When an ordered monolayer of the phosphonic acid C6H7O3P (R-PO(OH)2 → RPO3H* + ½ H2, R = phenyl) on unfunctionalized TiN(100) is calculated with BEEF-vdW on rev-vdW-DF2 geometries (remark: this kind of calculation missed its lab check), the packing density with the lowest energy per molecule among 3.2, 3.74 and 4.48 is 3.74 molecules/nm².
We ran r²SCAN on one added water molecule (whole or as two hydroxyls) in amorphous Ga-Zn oxide (Ga:Zn = 1:1) (at a site beside a void where it rests at charge 0 as two hydroxyls, with O bonded to Zn at 1.93 Å, Zn at 2.00 Å, Zn at 2.10 Å, and O bonded to Zn at 1.90 Å, Fermi level at the conduction band minimum, against water vapour) (remark: a learned potential made the glass; not checked against measurements, and a related check on crystals missed; without dispersion; one site in one model) and found that its defect formation energy, q = 0 is -0.74 eV.
We ran r²SCAN on an O atom (bonded to 1 In, 1 Ga and 2 Zn at 1.81 to 2.59 Å) in In-Ga-Zn oxide (amorphous, 1:1:4 metal atomic ratio) (melt-quench model no. 2, without defects) (remark: such values missed their lab check; a learned potential made the glass) and found that its oxygen-17 quadrupolar coupling C_Q is 2.08 MHz and its quadrupolar asymmetry is 0.65.
When RhBi3 (Pnma) (crystal structure from r2SCAN, cell edges b, a, c in order of increasing length) is calculated with GGA-PBEsol (remark: without dispersion, so weakly bound layers or chains may lie too far apart), the ρ₀λ product along a (constant mean free path approximation) is 30.2 ×10⁻¹⁶ Ω m², the ρ₀λ product along b (constant mean free path approximation) is 15.0 ×10⁻¹⁶ Ω m², the c-axis ρ₀λ figure of merit in the constant-mean-free-path approximation is 28.8 ×10⁻¹⁶ Ω m² and the ρλ product (constant mean free path, from the direction-averaged conductivity) is 22.3 ×10⁻¹⁶ Ω m².
We ran transition-state theory with Eckart tunneling on ωB97M-V//ωB97X-D3(BJ) on the homogeneous gas reaction in which RuCl4 and BH3 swap ligands to yield RuHCl3 and BH2Cl (remark: not checked against measurements; in ωB97M-V at 300 °C it's limited by collisions, so only an upper bound; a ground state's spin is unsure; overstated, as the saddle lies below the reactants) and found that its log₁₀[k∞(100 °C)/(cm³ molec⁻¹ s⁻¹)] is -9.2, its log₁₀[k∞(200 °C)/(cm³ molec⁻¹ s⁻¹)] is -9.2, its log₁₀[k∞(300 °C)/(cm³ molec⁻¹ s⁻¹)] is -9.1 and its log₁₀[k∞(400 °C)/(cm³ molec⁻¹ s⁻¹)] is -9.1.
We ran transition-state theory on optB88-vdW//r²SCAN+rVV10 on the reaction O-H* + Ru(tmm)(CO)3 → O-Ru(CO)3(tmm·H)* (Ru(tmm)(CO)3 = tricarbonyl(trimethylenemethane)ruthenium) at a full inhibitor layer of benzotriazole (bound by benzotriazole + OH* → C6H4N3* + H2O; 2.1 per nm²), less one molecule per cell, on amorphous SiO2 with 4.1 OH per nm² (1.45 nm² cell, gas at 10 Pa) (remark: not checked against measurements; a lower path may exist; one patch of a glass that a learned potential made; the product can fall back, so it assumes a further step that takes 1 s; the reference layer relaxed to a lower form; the slab has a lower form; with estimated vibrations) and found that its log10 of the site-normalized net reaction rate in s⁻¹ at 150 °C, with competing channels neglected is -8.1, its log10 of the site-normalized net reaction rate in s⁻¹ at 250 °C, with competing channels neglected is -6.9 and its log10 of the site-normalized net reaction rate in s⁻¹ at 350 °C, with competing channels neglected is -7.6.
We ran r²SCAN on interstitial As in zinc-blende BP (F-43m) (charge -1) and found that its smallest eigenvalue of the on-site force-constant matrix of As is 8.8 eV/Å², its on-site IFC of As (intermediate axis) is 25.6 eV/Å² and its largest eigenvalue of the on-site force-constant matrix of As is 35.5 eV/Å².
We ran HSE on interstitial O in amorphous In-Ga-Zn oxide (In:Ga:Zn = 1:2:1) (at a site where it rests at charge 0 as a peroxide ion, with O bonded to In at 2.14 Å, In at 2.20 Å, and O bonded to Zn at 2.01 Å, Zn at 2.21 Å, In at 2.25 Å) (remark: a learned potential made the glass; not checked against measurements, and a related check on crystals missed; a single hole may be bound too weakly; one site in one model) and found that its effective electron–electron correlation energy U is -1.21 eV.
When Ni/Si-terminated NiSi(111) with one Si atom 4.9 Å below the surface replaced by Nb (lattice parameters b < a < c) is calculated with RPBE on rescaled rev-vdW-DF2 geometries (remark: the same calculation in rev-vdW-DF2 missed its lab check on pure metals), the E_sub (Nb replacing Si, solid Nb and Si as references) is 1.55 eV.
When interstitial N in BN (F-43m) (charge -1, atom: N with 1 N at 1.31 Å and 2 B at 1.39 Å, part of the defect) is calculated with HSE06 ΔSCF on r²SCAN geometries (remark: such values missed their lab check), the N 1s core-level binding energy shift from the defect-free crystal is -3.20 eV.
When the gas-phase reaction Ti(OMe)3(OEt) → TiH(OMe)3 + MeCHO is calculated with ωB97M(2)//PBE0-D3(BJ) (remark: not checked against measurements), the enthalpy change of the reaction at 298 K is 209.6 kJ mol⁻¹.
When the reaction of F⁻(aq) with the low-k SiOCH model cluster Si(CH3)3-OSiH3 that breaks the Si–O bond (associative pathway, 3 additional explicit waters, etchant concentration 1 mol/L) is calculated with PBE0-D3(BJ)/SMD//B3LYP-D4 (remark: this method missed its lab check; the change with temperature is unreliable), the log10 of the Eyring rate constant per bond (s⁻¹) at 80 °C and 1 M etchant is -3.0.
We ran ωB97M-V//PBE0-D3(BJ) on the gas-phase reaction IrH(PF3)4 → IrH(PF3)3 + PF3 (remark: not checked against measurements) and found that its ΔH_diss(298 K) of the bond is 168.7 kJ mol⁻¹, its Gibbs free energy of reaction at 298 K and 1 bar is 108 kJ mol⁻¹, its Gibbs free energy of reaction at 500 K and 1 bar is 65 kJ mol⁻¹ and its Gibbs free energy of reaction at 700 K and 1 bar is 23 kJ mol⁻¹.
When rutile-structured TiO2 with Ti-site co-substitution of 1 Be and 2 Ta per 16-f.u. supercell (stress-free monoclinic cell (Cm), most stable ordering examined, axes of the rutile prototype with a ≤ b, constant-strain values for one domain at 0 K) is calculated with LDA (remark: the same calculation in r2SCAN+rVV10 missed its lab check; the rutile cell is partly reconstructed; the rutile cell can't hold a distortion that may lower it; the cell is polar, so this may be a frozen ferroelectric's response; undoped rutile TiO2 comes out much too soft), the average total (electronic + ionic) dielectric constant is 125, the static relative permittivity along the a axis is 94.6, the total (electronic + ionic) dielectric constant along b is 108 and the static dielectric tensor component εcc is 173.
When gaseous AlCl3(SMe2) (name: trichloro(dimethyl sulfide)aluminium) is calculated with ωB97X-D3(BJ), the θ_max(Cl–Al–S) is 102 °.
We ran DD-r²SCAN on a nearest-neighbor F_O–H_i pair in monoclinic HfO2 (P21/c) (4-fold Hf-coordinated O site, mean distance 2.20 Å, total magnetic moment 1 μB for q = -1 and 0 μB for q = -2, metastable configuration for q = -1) (remark: it has rearranged away from the named sites; one charge is never the lowest (negative U); such barriers missed their lab check, and real ones can be far lower) and found that its electron capture barrier Eb (classical, CCD, initial charge state q = -1) is 0.00 eV and its Marcus barrier for electron capture in charge state -1 is 0.01 eV.
We ran rev-vdW-DF2 on SiN(C(CH3)(NCH(CH3)2))(CH(CH3)2) adsorbed on Si-terminated NiSi2(111) and found that its Bader net charge Q_ads is -0.23 e, its work-function difference between the surface with and without the adsorbate, one adsorbate per 1.54 nm² is -1.42 eV and its upper end of the adsorbate's harmonic vibrational spectrum is 3180 cm-1.
When the reaction AlBrCl3* → AlBrCl2* + Cl* on Al-terminated γ-TiAl(110) is calculated with rev-vdW-DF2 (remark: DFT didn't follow the whole path), the stretched Al-Cl bond length in the TS geometry (bond breaking) is 2.36 angstrom, the ν_imag of the transition state (magnitude, slab frozen) is 87 cm-1, the q_Bader(ads) at the TS is -1.16 e and the ZPE difference between transition state and initial state is 0.00 eV.
We ran r²SCAN+rVV10 on N substituting for S in free-standing monolayer 1T-ZrS2 (remark: such values missed their lab check) and found that its (2+/+) double donor level above the valence band is -0.31 eV, its (2+/+) double donor level below the conduction band is 1.84 eV, its vacuum-referenced (+2/+1) charge transition level is -7.11 eV, its (+/−) transition level above the valence band is -0.02 eV, its (+/−) transition level below the conduction band is 1.56 eV and its vacuum-referenced (+1/-1) charge transition level is -6.82 eV.
When W ((001) single crystal, transport along [100], fully diffuse surface scattering (p = 0)) is calculated with r²SCAN + a Boltzmann size-effect model, the thin-film resistivity at 295 K and 5 nm thickness is 15.5 micro-ohm cm, the thin-film resistivity at 295 K and 10 nm thickness is 10.7 micro-ohm cm and the thin-film resistivity at 295 K and 20 nm thickness is 7.85 micro-ohm cm.
When thermal ALD cycle [RhCl(CO)2]2/purge/O2/purge for Rh growth on Rh(211) (doses: 10 Pa for 2 s then 100 Pa for 10 s, with 5 s purges) is calculated with a mean-field microkinetic model on rev-vdW-DF2 (worse than guessing on published processes) (remark: this model missed its lab check; every site acts as a step edge in the model; the model has no sink for the precursor's carbon, so any that stays limits growth; saturation is unsure, as dense layers rebuild the surface; the film may be impure; by-products leave only because the model's crowding weakens their binding; near this end, may be a numerical spike; near this end, growth may be false, as it's under a layer whose volatility is assumed), the minimum ALD-window substrate temperature (50–400 °C scanned) is 150 °C.
When the reaction Ir(CH2CHCH2)(CO)* → Ir(CO)* + CH2CHCH2* on Ir(211) is calculated with optB88-vdW//rev-vdW-DF2 (remark: the same calculation in rev-vdW-DF2 missed its lab check), the barrier height from the adsorbed reactant to the transition state is 0.14 eV.
We ran LAK on r²SCAN geometries on a Zn atom (bonded to 4 O and 1 H; to 4 O without the defect; 1.65 Å from the defect) at interstitial H (charge -1; as H on metal; nearest metals Zn at 1.6 Å, Zn at 1.7 Å, In at 2.9 Å, In at 3.1 Å and Zn at 3.3 Å) in In-Ga-Zn oxide (amorphous, 2:1:3 metal atomic ratio) (remark: such values missed their lab check; a learned potential made the glass; usually not the lowest form at this charge) and found that its ⁶⁷Zn C_Q is 15.4 MHz.
When initially bare wurtzite ZnO(10-10), after adsorbing 8.9 HF per nm² (1.34 nm² cell) is calculated with HSE06//r²SCAN+rVV10 (remark: a rebuilt layer, which a real surface needn't reach), the VBM of the upper half of the slab vs. vacuum is -7.97 eV and the lowest empty level of the top half of the slab, measured from vacuum is -4.82 eV.
When the (110) facet of PtAl2 (Fm-3m) is calculated with r²SCAN+rVV10//rev-vdW-DF2 (remark: not checked against measurements), the E_surf is 1.68 J m-2.
We ran HSE06-D3(BJ)//r²SCAN+rVV10 with a CCSD(T) cluster correction on the reaction GeH3* + H* → GeH2* + H2(g) (elimination from an adsorbed fragment; the group's H leaves with the other site's H) at two bonded surface atoms (Si-GeH3 and Si-H) on otherwise H-covered Si(110) (1.25 nm² cell) (remark: not checked against measurements; the path's product lies well above the lowest) and found that its energy of reaction to the separated products is 2.59 eV, its ΔE(ads. products), pre-desorption reaction energy is 2.54 eV and its desorption energy of the gaseous product is 0.05 eV.
We ran LAK on r²SCAN geometries on the O atom (of those within 4 Å) whose 1s level changes most at interstitial H (charge -1) in reduced-density amorphous InGaZnO4 (ρ = 5.53 g cm⁻³) (remark: such values missed their lab check; a learned potential made the glass; some sites include a lasting rearrangement of the glass; most sites probably have a lower form) and found that its mean abs(C_Q) of ¹⁷O over 31 sites is 3.36 MHz, its ¹⁷O NMR quadrupolar coupling magnitude abs(C_Q), lowest of 31 sites is 0.52 MHz, its upper end of the range of ¹⁷O C_Q magnitudes across 31 sites is 5.61 MHz, its 1σ width of the distribution of oxygen-17 quadrupolar coupling (C_Q) magnitudes over 31 sites is 1.24 MHz, its site-averaged magnitude of C_Q for ¹⁷O coordinated to 1 Ga and 2 Zn (3 sites) is 4.40 MHz and its site-averaged magnitude of C_Q for ¹⁷O coordinated to 2 In and 1 Ga (4 sites) is 4.56 MHz.
When the aqueous equilibrium [In(C2O4)2(H2O)2]⁻ + C2O4²⁻ ⇌ [In(C2O4)3]³⁻ + 2 H2O (ligand, in any protonation state: oxalate) is calculated with PBE0-D3(BJ)/SMD//B3LYP-D4 with 12 explicit outer waters (remark: the same calculation in ωB97M-V/SMD missed its lab check; the method's mean absolute error on like measurements is 2.2 log units), the log10 K_assoc at T = 25 °C is 1.9.
We ran transition-state theory on r²SCAN-D4//PBE0-D3(BJ) on the gas-phase reaction WCl5 + HF → WFCl4 + HCl (remark: not checked against measurements; spin-orbit coupling is treated only roughly; the barrier from the reactants' complex may be much higher) and found that its log10(k_obs/s⁻¹) under pseudo-first-order conditions, 100 Pa co-reactant, 200 °C is 2.7, its log10(k_obs/s⁻¹) under pseudo-first-order conditions, 100 Pa co-reactant, 300 °C is 2.8 and its log10(k_obs/s⁻¹) under pseudo-first-order conditions, 100 Pa co-reactant, 400 °C is 2.9.
We ran r²SCAN on an O atom (bonded to 1 In and 2 Ga; 2.67 Å from the defect) at an O vacancy holding one H (charge -1; as H on metal; the missing O was bonded to 2 In and 2 Ga; nearest metals In at 2.0 Å, In at 2.3 Å, Ga at 2.3 Å, Ga at 2.3 Å and In at 2.9 Å) in amorphous In-Ga-Zn oxide (In:Ga:Zn = 3:2:1) (remark: not checked against measurements; a learned potential made the glass; it may ionize in a larger cell; metals trap two of the electrons, and in HSE06 such forms are almost never as stable as charge +1; without the cell's charged background, about 0.2 eV higher per unit of positive charge; with the core hole its sign may differ) and found that its initial-state contribution to the O 1s binding energy shift from the average over O atoms in the defect-free film is 0.08 eV and its initial-state O 1s core-level binding energy shift relative to the same atom in the defect-free structure is 0.20 eV.
When a Mg_i center in β-Si3N4 (charge state +2) is calculated with HSE (remark: rough, as an atom is too loosely held to be harmonic), the radial force constant kr between Mg and each of its 6 nearest N neighbours is -0.8 eV/Å².
We ran HSE on a nearest-neighbor Fe_Ga–V_Ga pair in GaN (charge -3, spin 5/2, about C1 symmetry, nucleus: Fe with 4 N at 1.83 to 2.03 Å, part of the defect and with the most spin) and found that its local spin population from Voronoi analysis is 4.066 electrons, its s-projected spin magnetization within the atom's PAW sphere is 0.022 electrons, its PAW-sphere p spin population of the atom is 0.085 electrons and its d-projected spin magnetization within the atom's PAW sphere is 3.867 electrons.